- BP (space group Fmm2), 2D slab, 5-layer: rev-vdW-DF2 EA 4.7 eV
- Ga3P2As (1 0 0) surface (space group I-4m2), d_slab = 3.9 Å: LDA EA 3.9 eV
- Pb2SSe (1 0 0) surface (space group Pmn21), d_slab = 4.3 Å: GGA-PBEsol EA 3.3 eV
- Bi4S3Se3 (space group C2/m), 2D slab, 2-layer: PBE+D3(BJ) EA 5.2 eV
- Ga2SeS, sheet: HSE06 EA 3.4 eV
- MoO3-II (space group P21/m), 2D slab, 2-layer: rev-vdW-DF2 EA 7.0 eV; vs experiment: MoO3 (Pnma): electron affinity = 6.4 eV
- Ge3Si3P4As2, 2D slab: r²SCAN (remark: doubtful) EA 3.9 eV
- scandium indium nitride ScInN2, (11-20) slab, ≈7-Å-thick layer: RPBE EA 3.1 eV
- Al5PAs3Sb (11-20) surface (space group R3m), d_slab = 4.0 Å: HSE06 EA 3.5 eV
- indium gallium sulfide InGa3S4, 2D slab: GGA-PBEsol (remark: doubtful) EA 4.0 eV
- CdSb-type ZnAs (1 0 0) surface, d_slab = 8.6 Å: GGA-PBE EA 4.2 eV
- GeBiSbTe4 (space group R3m), sheet, 2 layers: optB86b-vdW (remark: doubtful) EA 5.3 eV